Computed values

At the r²SCAN+rVV10 level, SF₄ adsorbate on NH₂/NH-terminated β-Si₃N₄(0001) (6.0 NH₂ nm⁻², 6.0 NH nm⁻²) (adsorbed as the whole molecule, 0.67 per square nanometre) shows a shortest bond from adsorbate S to surface N of 2.29 Å and a largest change in S-F bond length on adsorption of 0.075 Å.

At the B2GP-PLYP-D3(BJ)//ωB97X-D3(BJ) level, electron-impact dissociative attachment of ZnH(NH₂) gas forming Zn(NH₂) and H⁻ (remark: not checked against measurements) shows a thermochemical threshold energy at 0 K of 2.88 eV.